DFT results

Within DFT (PBEsol), LaIn2 [Imma] is found to have a formation energy of -0.56 eV/atom. Within HSE12, cubic Ni3AuIn4 [Im-3m, No. 229] is found to have a lowest zone-center optical phonon frequency (negative if imaginary) of 26.72 1/cm. rhombohedral lithium indium oxide [R-3m, No. 166] was studied in MACE-MPA-0 (machine-learned potential), where its lowest zone-center optical phonon frequency (negative if imaginary) equals 77.18 1/cm. GdSnN [P4/nmm] was studied in WC, where its density of states N(E) averaged over approximately E_F ± 0.2 eV equals 0.482 states/eV per atom, its spin polarisation near the Fermi level equals 19.12 % and its largest atomic spin magnetic moment equals 6.799 Bohr magnetons. Within mTASK, Sr2CaSnTeSe3 [Pm] is found to have an electron band mass of 0.38 m_0. tetragonal Sr2GaNbO6 [I4/m, No. 87] was studied in r2SCAN meta-GGA, where its volume per atom equals 12.3 A^3/atom. tetragonal ordered Sn0.5Ge0.5As [I-42d, No. 122] (on the lattice of ZnGeAs2) was studied in DFT (PBEsol), where its lowest zone-center optical phonon frequency (negative if imaginary) equals -105.0 1/cm. Within TM, PdGa [P213] (on the lattice of PdAl) is found to have a density of states N(E) averaged over approximately E_F ± 0.2 eV of 0.267 states/eV per atom. Ba3Sr3As2PBr3 [Cm] was studied in N12-SX, where its calculated minimum direct energy gap equals 2.136 eV. monoclinic Ge3Si6C [Cm, No. 8] (-3% uniaxial strain along [001]) was studied in HSE06 hybrid DFT, where its volume per atom equals 18.4 A^3/atom. trigonal Hf2ZrSSe5 [P3m1, No. 156] (on the lattice of Hf2TiSSe5) was studied in rVV10 (remark: without LO-TO splitting), where its highest-frequency Γ mode without LO–TO splitting equals 299 1/cm. Within DFT (PBEsol), cubic chromium dioxide [Pa-3, No. 205] is found to have a lowest zone-center optical phonon frequency (negative if imaginary) of 205.8 1/cm.